Computed values

The (110) surface of TaNbW2 in P4/mmm (6.8 Å film) was studied in DFT-PBEsol, where its DOS near EF (about ±0.2 eV) equals 0.942 states/eV per atom.
Hf2Se3 in P21/m was studied in DFT-r2SCAN, where its DOS near EF (about ±0.2 eV) equals 0.207 states/eV per atom.
The (100) face of Zr3Nb2N5 in C2/m (18.4 Å film) was studied in vdW-DF-C09, where its DOS near EF (about ±0.2 eV) equals 0.354 states/eV per atom.
The (100) face of YFePdSi2 in I-4m2 (7.9 Å film) was studied in HISS, where its DOS near EF (about ±0.2 eV) equals 0.313 states/eV per atom, its near-EF spin polarization equals 27.18 % and its largest on-site spin moment equals 2.592 μB.
Within r²SCAN+rVV10, the (110) face of VW8 in I4/mmm (13.3 Å film) (remark: doubtful) is found to have a DOS near EF (about ±0.2 eV) of 0.574 states/eV per atom.
A two-dimensional crystal of TiSnSe2Te2 in P2/m (1 layer) was studied in rVV10 (remark: doubtful), where its DOS near EF (about ±0.2 eV) equals 0.540 states/eV per atom.
The (10-10) face of La2Cu3Al in P63/mmc (4.8 Å film) was studied in DFT-HSE06, where its DOS near EF (about ±0.2 eV) equals 0.730 states/eV per atom.
Within DFT-r2SCAN, the (001) face of NbIr2 in I41/amd (12.0 Å film) is found to have a DOS near EF (about ±0.2 eV) of 0.681 states/eV per atom.
Within DFT (LDA), a two-dimensional crystal of Ge2Te3 in P-31m (4 layers) is found to have a DOS near EF (about ±0.2 eV) of 0.407 states/eV per atom.
The (110) face of Ir2ZnGa in P4/mmm (12.7 Å film) was studied in DFT-r2SCAN (remark: doubtful), where its DOS near EF (about ±0.2 eV) equals 0.501 states/eV per atom.
The (010) surface of TiNbMoCo in Imm2 (4.3 Å film) was studied in AM05, where its DOS near EF (about ±0.2 eV) equals 1.467 states/eV per atom.
The (11-20) face of BaAuGe in P-6m2 (6.7 Å film) was studied in DFT-r2SCAN, where its DOS near EF (about ±0.2 eV) equals 0.758 states/eV per atom.
Within HSE03, the (010) face of TiMoAl2 in Imm2 (12.6 Å film) is found to have a DOS near EF (about ±0.2 eV) of 0.542 states/eV per atom.
The (100) face of SrCuGa2Al in I-4m2 (10.5 Å film) was studied in MS-B86bl, where its DOS near EF (about ±0.2 eV) equals 0.477 states/eV per atom.
A (001)-oriented slab of Au2Cu3 (about 15 Å thick, with Ag for the outermost Au) was studied in HSEsol+SOC, where its DOS near EF (about ±0.2 eV) equals 0.215 states/eV per atom.
Within DFT (LDA), the (100) face of TaSiP in P4/nmm (10.2 Å film) is found to have a DOS near EF (about ±0.2 eV) of 0.350 states/eV per atom.
Within DFT-PBEsol, the (11-20) face of SrCoNi2 in R-3m (8.0 Å film) is found to have a DOS near EF (about ±0.2 eV) of 1.212 states/eV per atom, a near-EF spin polarization of -59.17 % and a largest on-site spin moment of 1.715 μB.
Within DFT-PBEsol, a (11-20)-oriented slab of IrCo2Ni (about 8 Å thick, with Pt for the outermost Co) is found to have a DOS near EF (about ±0.2 eV) of 1.419 states/eV per atom, a near-EF spin polarization of -32.37 % and a largest on-site spin moment of 1.797 μB.
Within DFT-HSE06, AgSn4Se5 in I4/m is found to have a DOS near EF (about ±0.2 eV) of 0.267 states/eV per atom.
Within DFT-PBEsol, the (100) face of Ni3CuAl2 in Cmmm (5.2 Å film) is found to have a DOS near EF (about ±0.2 eV) of 0.736 states/eV per atom.
Within PBEsol+SOC, the (100) surface of TbRh2Ge2 in I4/mmm (8.2 Å film) is found to have a DOS near EF (about ±0.2 eV) of 1.989 states/eV per atom, a largest on-site spin moment of 5.635 μB and a max. abs. orbital moment on a single atom of 1.934 μB.
Within DFT-PBEsol, Rh3Ga in Pmmn is found to have a DOS near EF (about ±0.2 eV) of 0.918 states/eV per atom, a GH of 76.49 GPa, a VRH-averaged elastic modulus E of 208.0 GPa, a polycrystalline Poisson's ratio ν (Hill average) of 0.360, a longitudinal sound speed in the polycrystalline material of 5.497 km s⁻¹ and a polycrystalline shear wave velocity of 2.573 km s⁻¹.
Within DFT-HSE06, the (11-20) surface of Sc4InGeC2 in P-6m2 (6.6 Å film) is found to have a DOS near EF (about ±0.2 eV) of 0.235 states/eV per atom.
The (110) face of PdZn5 in Amm2 (7.0 Å film) was studied in DFT-r2SCAN, where its DOS near EF (about ±0.2 eV) equals 0.337 states/eV per atom.